Simulation summary

compound; system; method; remark; adiabatic ionization energy [eV]
gaseous SiF2(dmp); name: (3-dimethylaminopropyl)difluorosilicon; ωB97M-V//ωB97X-D3(BJ); not checked against measurements; 4.33